formula & system & functional & remark & result \\
\hline
Cl_O in amorphous In-Ga-Zn-O (In:Ga:Zn = 3:1:1) & mean over sites & HSE06 (relaxed in HSE06) & a learned potential made the glass; not checked against measurements; some sites trap no further electrons; some of its traps are shallow in r2SCAN, and may ionise in a larger cell & E$_{c}$ − ε(+/−) -0.98 eV \\
BN(a) → B(a) + N(a) dissociation step on the Al/Rh-terminated RhAl(110) facet & - & RPBE//rev-vdW-DF2 & not checked against measurements & ΔE$_{rxn}$ (species adsorbed separately) 1.05 eV \\
a layer of atomic F on the Cu(111) surface & 9.9 F atoms/nm² & BEEF-vdW on rescaled rev-vdW-DF2 geometries & the same calculation in rev-vdW-DF2 missed its lab check on pure metals & mean adsorption energy per F atom (F taken from gaseous HF minus ½ H2, negative if exothermic) -0.06 eV \\
alpha-cristobalite SiO$_{2}$ (101) surface carrying 4.9 × 10¹⁴ single silanols/cm² & band of the O-H stretch of OH bonded to Hf and Si (one mode per cell) at the reacting site before the step Hf-O-H* + HfCl4 → Hf-O-HfCl3* + HCl (earlier: HfCl4 binds at O-H and loses Cl as HCl, then H2O replaces the grafted group's Cl with OH, releasing HCl (three times)), 1.6 nm² cell & PBEsol & not checked against measurements; rough, from few k-points & total in-plane IR intensity per cell (both components added) 170 km/mol \\